Calculated properties

RPBE at r2SCAN's lattice run on silicon, substitutional B impurity adjacent to an interstitial Fe atom, defect charge 0, point group C3v (remark: further local modes may be missing) finished: mean bond length d_B–Si from the defect B to its 4 nearest Si atoms (64-atom host supercell, 1×1×1 k-mesh) = 2.109 angstrom